Calculated properties

* one excess Ti atom in hydrogenated a-SiCN at 39 at.% H, charge +2, mean over cells' lowest sites: r2SCAN (remark: this method missed its lab check; the glass is a bond-switching model) distance from Ti to its nearest atom 1.92 Å
* an extra Ti atom in amorphous Al2O3, charge +3, mean over cells' lowest sites: r2SCAN (remark: this method missed its lab check; a learned potential made the glass) distance from Ti to its nearest atom 1.94 Å